First-principles data

added nitrogen atom in amorphous Ti35Si22N43, averaged over amorphous models, bottleneck saddle of the minimum-barrier percolation path
functional: r²SCAN
remark: a learned potential made the glass
d_min(N–host): 1.75 Å
coordination of N: 4